Computed values

We ran RPBE on VSi2 (vanadium disilicide) (P6_222) (C40-type, sheared along [01-10] on the (0001) plane, remaining stresses relaxed to zero) and found that its shear force per unit deformed area at 21% shear strain is 21.6 GPa, its shear force per unit deformed area at 22.8% shear strain is 20.9 GPa and its shear force per unit deformed area at 24.5% shear strain is 17.8 GPa. When ordered Sn-for-In substitution (1 per 8 In sites) in InP (indium(III) phosphide) (F-43m) (In7SnP8 (F-43m), uncharged cell, pure shear stress on (111) along [11-2], other stresses zero) is calculated with r2SCAN meta-GGA, the shear force per unit deformed area at 21% shear strain is 2.50 GPa, the shear force per unit deformed area at 24.5% shear strain is 2.82 GPa, the shear force per unit deformed area at 28% shear strain is 3.08 GPa, the shear force per unit deformed area at 31.5% shear strain is 3.28 GPa, the shear force per unit deformed area at 35% shear strain is 3.41 GPa and the shear force per unit deformed area at 38.5% shear strain is 3.50 GPa. We ran GGA-PBEsol on W (Pm-3n) (A15 structure, in shear on (001) along [010], other stresses relaxed) and found that its shear force per unit deformed area at 1.4% shear strain is 1.44 GPa, its shear force per unit deformed area at 3.5% shear strain is 3.64 GPa, its shear force per unit deformed area at 7% shear strain is 7.34 GPa, its shear force per unit deformed area at 10.5% shear strain is 11.0 GPa, its shear force per unit deformed area at 14% shear strain is 14.6 GPa and its shear force per unit deformed area at 17.5% shear strain is 17.8 GPa. We ran RPBE on CdS (cadmium(II) sulfide) (P6_3mc) (wurtzite, (10-10)[-12-10] shear, all other stress components relaxed) and found that its shear force per unit deformed area at 21% shear strain is 2.79 GPa, its shear force per unit deformed area at 24.5% shear strain is 2.99 GPa, its shear force per unit deformed area at 28% shear strain is 3.10 GPa, its shear force per unit deformed area at 29.8% shear strain is 3.11 GPa, its shear force per unit deformed area at 31.5% shear strain is 3.10 GPa and its shear force per unit deformed area at 35% shear strain is 2.96 GPa. We ran r2SCAN meta-GGA on RuO2 (P42/mnm) (rutile-type structure, in shear on (001) along [010], other stresses relaxed) and found that its shear force per unit deformed area at 1.4% shear strain is 1.72 GPa, its shear force per unit deformed area at 3.5% shear strain is 4.31 GPa, its shear force per unit deformed area at 7% shear strain is 8.61 GPa, its shear force per unit deformed area at 10.5% shear strain is 12.9 GPa, its shear force per unit deformed area at 14% shear strain is 17.1 GPa and its shear force per unit deformed area at 17.5% shear strain is 21.2 GPa. When NbAl3 (niobium trialuminide) (I4/mmm) (D0₂₂, ideal shear in the (010)[100] system, relaxed (other stresses zero)) is calculated with r2SCAN meta-GGA, the shear force per unit deformed area at 1.4% shear strain is 2.09 GPa, the shear force per unit deformed area at 3.5% shear strain is 5.19 GPa, the shear force per unit deformed area at 7% shear strain is 10.2 GPa, the shear force per unit deformed area at 10.5% shear strain is 14.7 GPa, the shear force per unit deformed area at 14% shear strain is 18.7 GPa and the shear force per unit deformed area at 17.5% shear strain is 22.0 GPa. We ran RPBE on NiGe (nickel monogermanide) (Pnma) (structure type MnP, b < a < c, shear plane (010), shear direction [100], all other σ_ij = 0) and found that its shear force per unit deformed area at 1.4% shear strain is 1.35 GPa, its shear force per unit deformed area at 3.5% shear strain is 3.33 GPa, its shear force per unit deformed area at 7% shear strain is 6.38 GPa, its shear force per unit deformed area at 10.5% shear strain is 8.89 GPa, its shear force per unit deformed area at 14% shear strain is 10.7 GPa and its shear force per unit deformed area at 15.8% shear strain is 11.2 GPa. We ran r2SCAN+rVV10 on BN (boron nitride) (P6_3/mmc) (layered hexagonal polymorph, sheared along [-12-10] on (10-10) planes, other stresses relaxed) (remark: past the first instability in r2SCAN+rVV10) and found that its shear force per unit deformed area at 3.5% shear strain is 12.7 GPa, its shear force per unit deformed area at 7% shear strain is 25.2 GPa, its shear force per unit deformed area at 10.5% shear strain is 37.4 GPa, its shear force per unit deformed area at 14% shear strain is 48.9 GPa, its shear force per unit deformed area at 17.5% shear strain is 59.7 GPa and its shear force per unit deformed area at 21% shear strain is 69.4 GPa. We ran r2SCAN meta-GGA on TiO2 (titania) (P4_2/mnm) (rutile-type structure, shear on (010) along [001], other stresses relaxed) (remark: past the first instability in r2SCAN) and found that its shear force per unit deformed area at 38.5% shear strain is 27.8 GPa. We ran GGA-PBEsol on CoSi2 (cobalt disilicide) (Fm-3m) (fluorite structure, (111)[11-2] shear, other stress components relaxed) and found that its shear force per unit deformed area at 1.4% shear strain is 0.87 GPa, its shear force per unit deformed area at 3.5% shear strain is 2.26 GPa, its shear force per unit deformed area at 7% shear strain is 4.85 GPa, its shear force per unit deformed area at 10.5% shear strain is 7.76 GPa, its shear force per unit deformed area at 14% shear strain is 10.8 GPa and its shear force per unit deformed area at 17.5% shear strain is 14.1 GPa. When Sb2Te3 (antimony tritelluride) (R-3m) (tetradymite structure, (0001) shear plane, [1-100] shear direction, other stress components relaxed) is calculated with r2SCAN+rVV10, the shear force per unit deformed area at 1.4% shear strain is 0.22 GPa, the shear force per unit deformed area at 3.5% shear strain is 0.43 GPa, the shear force per unit deformed area at 4.4% shear strain is 0.47 GPa, the shear force per unit deformed area at 5.2% shear strain is 0.49 GPa, the shear force per unit deformed area at 6.1% shear strain is 0.47 GPa and the shear force per unit deformed area at 7% shear strain is 0.45 GPa. When GaP (gallium(III) phosphide) (F-43m) (under (111)[1-10] shear, all other stress components relaxed) is calculated with RPBE, the shear force per unit deformed area at 21% shear strain is 7.15 GPa, the shear force per unit deformed area at 24.5% shear strain is 7.76 GPa, the shear force per unit deformed area at 28% shear strain is 8.10 GPa, the shear force per unit deformed area at 31.5% shear strain is 8.13 GPa and the shear force per unit deformed area at 35% shear strain is 7.97 GPa.